| compound | case | theory | remark | result |
|---|---|---|---|---|
| the reaction HCOOH* → COOH* + H* on Mo(321) precovered with 2.7 CH2CHCH2 per nm² | 1.11 nm² cell | RPBE//rev-vdW-DF2 | the barrier may be too high, as the path starts above the reactants' lowest state; any barrier to entering the layer is left out | transition-state energy referenced to the vapour-phase reactant 0.09 eV |
| the reaction Rh(C2H4)2(acac)* → Rh(C2H4)2* + acac* on Rh(211) precovered with 11.2 H per nm² | 1.78 nm² cell, acac: acetylacetonate | RPBE//rev-vdW-DF2 | - | transition-state energy referenced to the vapour-phase reactant 1.15 eV; transition-state destabilization relative to the clean surface, both energies referenced to the gas (positive = less stable) 1.02 eV |
| step CH3OH* → CH2OH* + H* on p-cymene-precovered Ru(10-15) (0.6 p-cymene/nm²) | 1.69 nm² cell, cymene: p-cymene | RPBE//rev-vdW-DF2 | the search may have missed a lower arrangement of the layer; any barrier to entering the layer is left out | transition-state energy referenced to the vapour-phase reactant 0.38 eV |
| reaction Ir(EtCp)(chd)* → Ir(EtCp)* + chd* on Ir(111) precovered with 5.6 CO per nm² | 1.61 nm² cell, chd: 1,3-cyclohexadiene | optB88-vdW//rev-vdW-DF2 | the same calculation in rev-vdW-DF2 missed its lab check on clean surfaces' barriers; the barrier may be too high, as the path starts above the reactants' lowest state; any barrier to entering the layer is left out; DFT didn't follow the whole path | transition-state energy referenced to the vapour-phase reactant -0.07 eV |